Calculated properties

DFT-r2SCAN predicts that Li2V3WO8 (C2/c) has a highest spin moment of any atom of 1.860 μB. PBE+U predicts that SrHoNi2O5 (#123) has a cell parameter a of 3.832 Å and a c-axis length of 7.536 Å. DFT-PBE gives SnTiMoTe6 (#8) a cell parameter a of 15.33 Å, a b of 3.737 Å, a c-axis length of 9.477 Å, a volumetric mass density of 6.548 g/cm³, a mean nearest-neighbour (NN) spacing of 2.788 Å and a lattice parameter β (conventional cell) of 106.2 °. PET-OMat-S (machine-learned potential) predicts that Mg3V2As3 (#155) has a V/N of 18 Å³ per atom. DFT-PBE predicts that LiCaGaAs2 (P3m1) (remark: without LO-TO splitting) has a highest Γ-point phonon frequency of 370 cm-1. rVV10 predicts that TaVSn2S6TeSe (#156) (+1.6% biaxial strain in the (0001) plane) has a cell parameter a of 3.685 Å, a c-axis length of 24.10 Å, a volumetric mass density of 5.087 g/cm³, a mean nearest-neighbour (NN) spacing of 2.583 Å, a minimum first-shell coordination distance d_min of S of 2.383 Å and a d_max from S to its first coordination shell of 2.613 Å. PBE+D3(BJ) predicts that Nb2WMoSe8 (Imm2) (-4.5% biaxial strain in the (010) plane) has a d_max from Nb to its first coordination shell of 2.560 Å and a (010) out-of-plane strain of 1.905 %. MACE-MPA-0 (machine-learned potential) predicts that ordered SnS0.5Te0.5 (#123) (at 2 GPa) has a lowest Γ-point phonon frequency excluding acoustic modes (imaginary reported as negative) of -107.4 cm-1.